Simulation summary

Compound & Symmetry & System & Functional & Remark & Result \\
\hline
NH2 on O-precovered Ru(0001) (13.8 O/nm²) & - & 1.02 nm² cell & rev-vdW-DF2 & the layer rearranges into a higher form than its reference, and a lower one may exist & Bader charge on the adsorbate (net) -0.14 e; adsorbate-induced work function change -0.68 eV; highest adsorbate normal-mode frequency (harmonic approximation) 3412 cm-1 \\
N at a subsurface interstitial site of the C54-phase TiSi2(131) surface terminated by both Si and Ti & - & axes a < b < c, the most weakly bound atom of an adsorbed layer of 9.5 N atoms/nm² (7 per cell), with the others left on the surface, most stable site 2.15 to 4.3 Å deep & r2SCAN+rVV10 on rescaled rev-vdW-DF2 geometries & the same calculation in rev-vdW-DF2 missed its lab check on pure metals; the layer reconstructs the surface, and other reconstructions may be lower & energy referenced to nitrogen adsorbed on the surface 1.67 eV \\
c-Si & - & Si self-interstitial neighboring a substitutional Sb atom (Si_i–Sb_Si), net spin 0 μB at charge +1 and 1 μB at charge 0, in a metastable form at charge +1 & HSE06 & it has rearranged away from the named sites; such barriers missed their lab check, and real ones can be far lower & ΔEb for hole capture, q = 0 (classical, from potential energy curves along the configuration coordinate) 0.20 eV; non-radiative hole-capture barrier by Marcus theory, starting from charge state 0 0.13 eV \\
OH/H2O-terminated GaN(0001) (3:1 ratio, one ligand on every top Ga) & - & etch step *Ga + *OH + HF(g) + NH3(g) → *Ga-F + H2O(g) + NH3(g) (HF turning OH into H2O, with NH3 as the proton's relay), 1.05 nm² cell & HSE06-D3(BJ)//r2SCAN+rVV10 & not checked against measurements; the polar slab has an unscreened field; the surface is metastable, as it has a lower form & coadsorption energy of the two molecules before reaction (negative = bound) -1.17 eV; reaction energy ΔE = E(separated products) − E(separated reactants) -0.25 eV; reaction energy from the separated reactants to the separated products, at the best site found -0.32 eV; energy of the adsorbed product state with respect to the separated reactants -1.13 eV; energy to desorb both gaseous products 0.88 eV \\
O2 on OCH3-functionalized α-cristobalite SiO2(101) (4.9 OCH3 per nm²) & - & coverage 0.61 per nm², intact & r2SCAN+rVV10 & at best metastable, as a reacted form is lower in r2SCAN+rVV10 & energy cost of deforming the surface to its adsorbed geometry 0.04 eV; adsorbate strain energy (distortion/interaction analysis) 0.00 eV; interaction term of the adsorption energy, with adsorbate and surface in their deformed geometries -0.19 eV; nonlocal dispersion component of E_ads -0.13 eV; adsorption-induced change in zero-point energy 0.02 eV; harmonic wavenumber of the highest-frequency adsorbate mode 1618 cm-1 \\
amorphous phase of InGaZnO4 (3 K/ps quench) & - & Ga atom (bonded to 5 O; 3.73 Å from the defect) at interstitial H (charge +1; as a hydroxyl; nearest metals In at 2.6 Å, In at 2.6 Å, In at 2.6 Å, Zn at 2.7 Å and Zn at 3.0 Å) & r²SCAN & such values missed their lab check; a learned potential made the glass & quadrupole interaction constant C_Q of the ⁷¹Ga nucleus -6.2 MHz; electric-field-gradient (EFG) asymmetry η 0.69 \\
scission of a ring bond in cyclo[CCCHCH2CHCCHCH]*, yielding CCHCH2CHCCHCHC*, on Pt(111) & - & - & rev-vdW-DF2 & - & C–C separation in the transition state of the bond undergoing scission 1.98 Å; ν_imag of the transition state (magnitude, slab frozen) 550 cm-1; Bader charge on the adsorbate in the transition state (net) -0.24 e; ZPVE correction to the forward barrier height -0.06 eV \\
InAs(110), clean surface & - & band of the Mo-Cl stretch of Cl bonded to Mo (one mode per cell) at the reacting site after the step MoO2Cl2 → MoO2Cl* + Cl*, 1.6 nm² cell & r2SCAN+rVV10 & not checked against measurements; the product may have lower forms & infrared intensity per cell for polarization perpendicular to the surface 44 km/mol \\
pristine (0001) facet of Co & - & ordered monolayer of the phosphonic acid C18H39O3P (R-PO(OH)2 → RPO3* + H2, R = octadecyl), 3.17 molecules per nm², 1 per cell & BEEF-vdW on rev-vdW-DF2 geometries & not checked against measurements; uncertain by about 0.2 μB & m_spin(coated FM slab) − m_spin(uncoated FM slab) 0.4 μB per molecule \\
bixbyite In2O3 & No. 206 & Au incorporated on the In sublattice (Au_In), on the In site with 6 O neighbours at a mean 2.18 Å, net spin 0 μB at charge +2 and 1 μB at charge +1 & DD-r2SCAN + one-dimensional multiphonon theory with HSE06 coupling & one charge is never the lowest (negative U); the carrier changes its orbital on the way; from an extrapolated curve; other routes probably dominate; such values missed their lab check badly, and real capture can be far faster & σn(T = 300 K) for direct multiphonon capture of an electron at a defect of charge +2 4.2e-15 cm² \\
dicobalt hexacarbonyl tert-butylacetylene adsorbed on bare RuAl(110) & - & coverage 1.00 per nm², intact & r2SCAN+rVV10 & partly dissociated, with a bond stretched by over 18%; at best metastable, as a reacted form is lower in r2SCAN+rVV10 & Bader charge on the adsorbate (net, positive for electron loss) -2.78 e; work function shift upon adsorption 0.31 eV \\
AlN(10-10) passivated with one NH2 group per top-layer Al and one H atom per top-layer N & - & reaction N-H* + N-Al(NH2)2* → (N)2Al(NH2)* + NH3 (condensation; following N-H* + AlMe3 → N-AlMe2* + CH4 and then N-AlMe2* + NH3 → N-AlMe(NH2)* + CH4 and then N-AlMe(NH2)* + NH3 → N-Al(NH2)2* + CH4; the grafted Al is bonded to one N and one NH2 of the surface), 0.93 nm² cell & rev-vdW-DF2//r2SCAN+rVV10 & not checked against measurements & reaction energy to separated products at the most favourable site found 1.48 eV \\